{"formula": "Sc₂SnS₅", "sg": "C2/m", "xc": "DFT (r2SCAN)", "shear elastic modulus [GPa]": 28, "Young's modulus of elasticity [GPa]": 70}
{"formula": "NdCu₃Al₄O₁₂", "sg": "Im3̄", "xc": "r²SCAN+U", "shear elastic modulus [GPa]": 150, "Young's modulus of elasticity [GPa]": 369}